First-principles data

HSE06 predicts that Ti4PdPtNi2Si4 (Pm) has a density ρ of 6.518 g/cm³, an average distance from each atom to its closest neighbor of 2.416 angstrom, a cell parameter a of 6.961 angstrom, a length of lattice vector b of 4.020 angstrom, a c-axis lattice parameter of 6.976 angstrom and a β angle of the conventional unit cell of 109.4 degrees. r2SCAN gives triclinic Ba4Cu2Au (P1) (Cm order) a density ρ of 5.326 g/cm³ and an average distance from each atom to its closest neighbor of 2.907 angstrom. r2SCAN predicts that orthorhombic MgPd2Si2 (Cmcm) has a density ρ of 5.970 g/cm³, an average distance from each atom to its closest neighbor of 2.502 angstrom, a cell parameter a of 6.923 angstrom, a length of lattice vector b of 5.504 angstrom, a c-axis lattice parameter of 8.563 angstrom and a mean Pd-site bond distance (CN = 4) of 2.446 angstrom. PBEsol gives trigonal ordered Na0.5Li0.5NbS2 (P-3m1) a density ρ of 4.354 g/cm³, an average distance from each atom to its closest neighbor of 2.525 angstrom, a cell parameter a of 3.352 angstrom, a c-axis lattice parameter of 13.48 angstrom and a mean S-site bond distance (CN = 6) of 2.570 angstrom.